formula; method; height of the niobium atom over the uppermost atoms of the pristine surface [angstrom]; displacement Δr of Nb from its nominal lattice site [angstrom]; shortest Nb–Ti distance [angstrom]; shortest Nb–Si distance [angstrom]; q_Bader(Nb) [e]; maximum displacement of the host atoms [angstrom]
single Nb_Si defect in the first atomic layer of Ti5Si3(0001) (Si/Ti termination); rev-vdW-DF2; 0.09; 0.11; 2.54; 2.99; -0.81; 0.23